{"formula": "SiO2 (amorphous, low density)", "case": "reaction Si-O + H2O → Si-OH + H-O of one molecule with one Si-O bond, at the bond giving the lowest saddle point located", "xc": "PBE0-D3(BJ) on r²SCAN+rVV10 geometries", "remark": "barely checked against measurements; the glass is a bond-switching model; probably about 0.2 eV too low, to judge by coupled cluster on molecules", "E_act with respect to the molecule's most favorable state next to the bond [eV]": 0.96}